Cs<sub>2</sub>Li<sub>2</sub>TiO<sub>4</sub> (P-1) by r2SCAN -> lowest thermal expansion in any direction at 300 K by r2SCAN -10.5 10⁻⁶/K, highest thermal expansion in any direction at 300 K by r2SCAN 56.5 10⁻⁶/K